First-principles data

With DFT (PBEsol), we obtain for a (0001) film of TaCo3 (about 10 Å thick, with Ag for the outermost Co) a work function Φ of 5.13 eV.
With DFT (PBEsol), we obtain for an Ir atom occupying a Pt lattice site (IrPt) in MgAgAs-type TiPtGe (1 of 8 replaced) (remark: doubtful) a net spin magnetic moment per cell of 0.323 μB and a highest spin magnetic moment among all atomic sites of 0.034 μB.
Calculations on ordered Ge1.5Si1.5N4 (space group P-6) with DFT (PBEsol) (remark: doubtful) yield a formation energy from the elements of -0.65 eV atom⁻¹.
With DFT (PBE), we obtain for PtPdGeSi (space group Pmn21) a density of electronic states g(E) within roughly 0.2 eV on either side of the Fermi level of 0.245 states/eV per atom.
With DFT (PBE), we obtain for Ta2BP (space group R-3m) (remark: doubtful: it includes the strain energy of another functional's geometry) a formation energy from the elements of -0.65 eV atom⁻¹.
With PW91, we obtain for a Ta atom occupying a vanadium lattice site (Ta_{V}) in Ca3VCAs2 (space group P-6m2) (1 of 4 replaced) (remark: doubtful: it includes the strain energy of another functional's geometry) a substitution energy E_sub of -0.43 eV.
Calculations on In8Al4P10SbAs (space group Cm) with DFT (PBEsol) yield an average distance from As to its 4 nearest neighbors of 2.579 angstrom and an average distance from Sb to its 4 nearest neighbors of 2.696 angstrom.
Calculations on the (0001) face of η-TiNi3 (t_film = 14.6 Å) with r2SCAN+rVV10 yield a work function Φ of 5.17 eV.